{"compound": "As-site vacancy near the interface of Al2O3 atop As-terminated GaAs(001)", "system": "0.7 Å inside the GaAs from interface 1, where its top As-terminated (001) surface meets Al2O3", "method": "TASK", "remark": "one site in one model; one charge is only metastable; the defect moves or rebonds away from this site; includes a wider rearrangement of the stack; the same calculation in HSE06 missed its lab check", "E_t − E_v (+1/0), GaAs [eV]": -0.57}